Computed values

reaction TaCp(CO)4(g) + 4 SiH2I2(g) → TaSi2(s) + 2 SiI4(g) + 5/2 C2H4(g) + 4 CO(g) + 3/2 H2(g) | optB88-vdW//rev-vdW-DF2 (remark: this method missed its lab check, putting depositions too far uphill) | electronic energy of reaction: 2.41 eV | free energy change of the reaction at 200 °C, 1 bar of each gas: -0.66 eV | free energy change of the reaction at 300 °C, 1 bar of each gas: -1.29 eV | free energy change of the reaction at 400 °C, 1 bar of each gas: -1.92 eV
Si, Sn_Si–N_i pair, charge-state-specific ground-state geometry | DFT-r2SCAN | lowest principal value of the elastic dipole tensor for q = -1, EF = E_VBM (positive = expansive): -3.3 eV | second-largest principal value of the elastic dipole tensor Pij at q = -1 with the Fermi level at the valence band edge (positive sign for expansion): 8.4 eV | highest principal component of the elastic dipole tensor, P_max (charge state -1, Fermi level at the valence band maximum, positive for expansion of the host): 19.4 eV
rhombohedral CaSi2 (R-3m), Ca_i | RPBE (remark: the same calculation in r2SCAN missed its lab check on diffusion in compounds; a lower path may exist) | migration energy along the c axis: 2.36 eV | activation energy for diffusion along c (formation + migration), stoichiometric crystal at 300 °C: 6.09 eV
polar HfO2 (Pca2_1, No. 29) with 12.5% La occupancy of the cation positions, the dopants grouped on adjoining sites and 3.12% of the O positions left empty to compensate, unstressed Hf28La4O62 supercell, single-domain, long axis labelled 1, positive 3 along the polarization relative to the fluorite parent phase | DFT-HSE06 (remark: not checked against measurements; the polar phase is strongly distorted; uncertain, as one strain is very soft) | piezoelectric charge constant d31: -1.1 pm/V | piezoelectric charge constant d32: -2.2 pm/V | piezoelectric charge constant d15: 5.5 pm/V | piezoelectric charge constant d24: 17.7 pm/V
magnesium–chromium neutral-atom pair in isolation, lowest-energy spin-unrestricted solution found | scalar-relativistic MP2 (remark: unlike r2SCAN's) | twice the total spin projection (2S_z) at 1.1 Å: 2 | twice the total spin projection (2S_z) at 1.3 Å: 6 | twice the total spin projection (2S_z) at 1.4 Å: 6 | twice the total spin projection (2S_z) at 1.5 Å: 6
tetragonal As2BaPd2 (P4/mmm), r2SCAN-optimized geometry | PBEsol + Boltzmann transport with a constant relaxation time (remark: the same calculation in r2SCAN missed its lab check on Hall coefficients for a constant mean free path) | normal Hall coefficient at 295 K (low field along a, negative for n-type conduction): 1.88 ×10⁻¹⁰ m³/C | low-field ordinary RH (295 K, H ∥ c): -1.42 ×10⁻¹⁰ m³/C | direction-averaged ordinary low-field Hall coefficient RH at 295 K (negative for electrons): 0.783 ×10⁻¹⁰ m³/C
polar orthorhombic (Pca21) ZrO2 with La on 6.25% of the cation sites and H on 3.12% of the anion sites, stress-free, Zr30La2O62H2 SQS supercell, one configuration | DFT-r2SCAN (remark: not checked against measurements) | a-axis lattice constant: 5.311 Å | lattice parameter b: 5.102 Å | lattice constant c: 5.135 Å
tetragonal (P42/nmc) HfO2:Be with Be at a cation-site fraction of 3.12% and compensating V_O at an O-site fraction of 1.56%, stress-free, Hf31BeO63 SQS supercell, one configuration | DFT-r2SCAN (remark: the same calculation in r2SCAN+rVV10 missed its lab check; the tetragonal cell is distorted, and is tetragonal only on average) | energy relative to the polar orthorhombic Pca2_1 phase: 35.1 meV per formula unit
am-InGaZnO4, 14 O atoms (those within 4 Å of the defect) at an O vacancy holding one H (charge -1; as H on metal; the missing O was bonded to 1 In, 1 Ga and 2 Zn; nearest metals Zn at 1.9 Å, Zn at 2.1 Å, In at 2.7 Å, Ga at 2.7 Å and Zn at 3.1 Å) | DFT-r2SCAN (remark: not checked against measurements; a learned potential made the glass; metals trap two of the electrons, and in HSE06 such forms are almost never as stable as charge +1; without the cell's charged background, about 0.2 eV higher per unit of positive charge) | mean O 1s ΔBE (initial state, same atoms, defective minus defect-free): -0.11 eV
the gas-phase dissociative electron attachment e⁻ + LaCl3(PH3) → LaCl3⁻ + PH3 | r2SCAN-D4//ωB97X-D3(BJ) (remark: not checked against measurements) | thermochemical threshold at 0 K: -0.85 eV
interstitial O in amorphous In-Ga-Zn oxide (In:Ga:Zn = 2:1:2), at a site where it rests at charge 0 as a peroxide ion, with O bonded to Zn at 1.99 Å, Zn at 2.05 Å, and O bonded to Ga at 2.10 Å, In at 2.24 Å, Zn at 2.25 Å, Fermi level at the conduction band minimum, against ½O2 | DD-PBE0 (remark: a learned potential made the glass; not checked against measurements, and a related check on crystals missed; a single hole may be bound too weakly; one site in one model) | E_f (q = -1): 0.35 eV
Ba (Fm-3m), r2SCAN structure | DFT-PBEsol (remark: the lattice has imaginary phonons at 295 K in one or more functionals) | ρ₀λ product (constant mean free path approximation): 29.5 ×10⁻¹⁶ Ω m²
vacuum-separated ZrO2 (100) slab containing 4 cation planes and constructed from the non-centrosymmetric orthorhombic structure (space group Pca2_1), polar along c, each face carrying 2 H2O per 26 Å² surface cell | LDA on r2SCAN+rVV10 geometries (remark: not checked against measurements; sensitive to the arrangement of H) | abs(E_vac(top face) − E_vac(bottom face)): 0.00 eV
low-cristobalite SiO2 (101) facet terminated by single silanols at 4.9/nm², surface O atom (bonded to Si, and to Hf of the adsorbate; 0.4 Å below the adsorbate-free surface's top heavy atom) beside the adsorbed product of the step O-HfCl3* + iPrOH → O-HfCl2(OiPr)* + HCl (earlier: HfCl4 binds at O-H and loses Cl as HCl), coverage 0.61 × 10¹⁴ cm⁻² | r2SCAN+rVV10 (remark: the product may have lower forms) | oxygen–silicon bond length: 1.61 Å | O–Hf bond length to the adsorbate: 1.93 Å
clean (110) facet of W, reaction MoCl5 → MoCl4* + Cl* at a full inhibitor layer of bis(dimethylamino)dimethylsilane (bound by SiMe2(NMe2)2 → SiC4H12N* + C2H6N*; 1.3 per nm²), lateral cell area: 1.48 nm² | r2SCAN+rVV10 (remark: not checked against measurements; the inhibitors move aside, over an unknown barrier) | ΔEr for forming the adsorbed products from the non-interacting reactants: -4.24 eV
amorphous In-Ga-Zn oxide (In:Ga:Zn = 1:3:6), Ga atom (bonded to 4 O; to 5 O without the defect; 2.27 Å from the defect) at an O vacancy (charge +2; the missing O was bonded to 2 In, 1 Ga and 1 Zn; nearest metals In at 2.0 Å, Zn at 2.2 Å, Ga at 2.3 Å, In at 2.7 Å and Zn at 3.3 Å) | LAK on r2SCAN geometries (remark: such values missed their lab check; a learned potential made the glass; includes a lasting rearrangement of the glass) | ⁷¹Ga NMR quadrupolar coupling parameter C_Q: 24.0 MHz
gaseous Zr(NMe2)(OH)2, name: (dimethylamido)dihydroxozirconium | binary-encounter-Bethe (BEB) theory on Hartree-Fock orbitals with an ωB97M-V threshold (remark: not checked against measurements; Hartree-Fock's electronic state may differ from DFT's) | σ_max (total electron-impact ionization): 16.1 Å² | electron energy E_max at peak ionization cross section: 78 eV
interstitial O in amorphous In-Ga oxide (In:Ga = 2:1), charge 0, as a peroxide ion, with O bonded to In at 2.14 Å, In at 2.15 Å, and O bonded to In at 2.27 Å, In at 2.28 Å, In at 2.63 Å | DFT-r2SCAN (remark: a learned potential made the glass) | r(O–O): 1.470 Å | highest harmonic frequency from a partial Hessian of the defect atoms only: 887 cm⁻¹ | average net Bader charge on that O: -0.72 e
HfO2(001) (monoclinic, aminated, 3.8 bridging NH2 + 3.8 bridging OH per nm²), surface N atom (bonded to 3 H and Hf; donating 2 H bonds to O; 0.9 Å above the adsorbate-free surface's top heavy atom) beside reacted acetic acid (split into C2H3O2 (on Hf) and H (on N)), coverage 0.95 × 10¹⁴ cm⁻² | r2SCAN ΔSCF on r2SCAN+rVV10 geometries (remark: its lab check passed, but had no case like this; the surface is metastable, as it has a lower form; other products may be lower) | nitrogen 1s ionisation energy referred to the adsorbate-free surface's vacuum level after calibration against a single measured line: 404.29 eV
decomposition of adsorbed CH3C(C)NH to adsorbed CH3CNH and adsorbed atomic carbon on the Rh(111) surface | harmonic transition-state theory on r2SCAN+rVV10//rev-vdW-DF2 (remark: the same calculation in rev-vdW-DF2 missed its lab check on barriers; the slab's lower magnetic state isn't used) | log10 of the forward rate coefficient in s⁻¹ at 200 °C: 5.7 | log10 of the forward rate coefficient in s⁻¹ at 300 °C: 6.9 | log10 of the forward rate coefficient in s⁻¹ at 400 °C: 7.8 | log10 of the reverse rate coefficient in s⁻¹ per surface site at 300 °C, for unit coverages of the reacting species: 4.7
NiAl (Pm-3m), F trapped at a vacancy of Ni, F next to 2 Al | DFT-r2SCAN (remark: rough, from a coarse k-mesh) | relaxation volume ΔV_rel: 2.9 Å3
Ge in place of one Mo atom in the top plane of the Mo(111) surface | r2SCAN+rVV10 on rescaled rev-vdW-DF2 geometries (remark: the same calculation in rev-vdW-DF2 missed its lab check on pure metals) | substitution energy of Ge for Mo relative to bulk Ge and bulk Mo: -1.84 eV | segregation energy relative to the equivalent site 5.2 Å below the surface (negative if this site is favored): -2.23 eV
amorphous Al2O3 with 7.2 OH per nm², carrying the product of MoF6 → MoF5* + F* (with one of the surface's O pulled off it and onto the Mo in the product's settled form, so that the unit has no bond to the surface), reaction MoOF5* + H2 → MoHF5(OH)*, 1.11 nm² cell | HSE06-D3(BJ)//r2SCAN+rVV10 (remark: not checked against measurements; one patch of a glass that a learned potential made; the precursor's own reaction is doubtful; the slab has a lower form) | activation barrier relative to the adsorbed state: 2.43 eV | TS energy relative to separated reactants: 2.31 eV | ΔEr for forming the adsorbed products from the non-interacting reactants: 1.18 eV
substitutional N at the O site in a-InGaZnO with In:Ga:Zn = 1:2:1, fourfold O site in the pristine host, with Zn at 1.99 Å, In at 2.16 and 2.23 Å, and Ga at 2.18 Å | DD-PBE0 (remark: a learned potential made the glass; not checked against measurements, and a related check on crystals missed; a single hole may be bound too weakly; one site in one model) | effective Hubbard correlation energy U of the defect: 1.54 eV
aqueous Si-Sn scission with F⁻ as the etching species (SiH3-SnH3 cluster for SiGeSn), 3 added explicit waters, c(etchant) = 1 mol/L, along the associative path | ωB97M-V/SMD//B3LYP-D4 (remark: this method missed its lab check) | electronic energy of the product complex relative to the isolated reactants: -70.2 kJ/mol
beta-Si3N4 (P63/m), B on Si's site next to C on Si's site, charge +1, spin 1, about Cs symmetry | r2SCAN on HSE06 geometries | total boron spin population: -0.03 electrons | total carbon spin population: 0.00 electrons | total nitrogen spin population: 2.00 electrons | total silicon spin population: 0.02 electrons
cubic Cu (Fm-3m), V solute atom at an Cu lattice site, coherent TB on (111), | RPBE on r2SCAN geometries (remark: not checked against measurements) | ΔE_seg (site adjacent to the fault plane, nearest position, negative = segregation favored): 0.025 eV | E_seg at the most stable site near the fault, negative for binding: -0.001 eV
Hf0.5Zr0.5O2 in the polar orthorhombic Pca2_1 structure with Ca replacing 3.12% of the cations and O vacancies on 1.56% (compensating) and 1.56% (uncompensated) of the O sites, zero stress, single Zr16Hf15CaO62 SQS, homogeneous polarization switching via Pbcm, O ions crossing the cation planes | DFT (LDA) (remark: the same calculation in r2SCAN+rVV10 missed its lab check; real films switch at far lower fields) | ideal coercive field from the steepest point of the switching energy profile, forward: 17.5 MV/cm | homogeneous-switching coercive field from the path's steepest slope, backward: 16.3 MV/cm
single Mo adatom at a triangular-microfacet step edge (B step) on the (111) face of Au | transition-state theory on r2SCAN+rVV10 (remark: this method missed its lab check on barriers; the adatom is metastable, as it's lower once it enters or rearranges the surface; only a scale, as the barrier is under 3 kT) | single-path rate of terrace migration by hopping at 25 °C: 6.4e+10 s⁻¹ | single-path rate of terrace migration by hopping at 100 °C: 1.2e+11 s⁻¹ | single-path rate of terrace migration by hopping at 250 °C: 2.3e+11 s⁻¹ | single-path rate of terrace migration by hopping at 400 °C: 3.3e+11 s⁻¹
atomic Cl adsorbed on bare C54-TiSi2(001), coverage of 0.64 × 10¹⁴ cm⁻² | r2SCAN+rVV10 (remark: the clean slab may have lower forms; the thin slab distorts; the surface is metastable, as it has a lower form; a bond of the surface opens) | shortest Cl(adsorbate)-Ti(surface) bond length: 2.47 Å
orthorhombic Rh2Si (Pnma), (101) facet, outer planes as cut: Si/Si/Rh/Rh at depths of 0.0/1.0/1.3/1.5 Å, axes: 5.5 × 3.9 × 7.4 Å | rev-vdW-DF2 (remark: not checked against measurements) | electron work function: 4.9 eV
H⁻ formation from gaseous AsHF2 by electron-induced ion-pair dissociation, leaving AsF2⁺ | r2SCAN-D4//ωB97X-D3(BJ) (remark: not checked against measurements) | thermochemical threshold at 0 K: 11.24 eV